Crystal, System, Method, Remark, Net Hf growth per cycle (400 °C) [atoms/nm²], Net Si growth per cycle (400 °C) [atoms/nm²]
HfSi growth by thermal ALD from sequential pulses of HfBr4 and Si2H6 on Si-terminated HfSi(210) (indexed with b < c < a), "doses: 10 Pa for 2 s then 100 Pa for 10 s, with 5 s purges", a mean-field microkinetic model on RPBE//rev-vdW-DF2 (worse than guessing on published processes), "this model missed its lab check; some by-products' volatility is assumed; no growth of HfSi; that may be false, as this functional puts deposition too far uphill", 0.00, 0.00